Compound & Method & Remark & Transition-state electronic energy relative to the separated reactants (singlet path) [kJ/mol] \\
\hline
the gas-phase ligand exchange Al(C2H5)(CH3)2 + Zn(C2H5)2 → Al(C2H5)2(CH3) + Zn(C2H5)(CH3) & PW6B95-D3(BJ) on a saddle from the learned potential OrbMol-v2 & not checked against measurements; DFT didn't confirm this saddle & -63.5 \\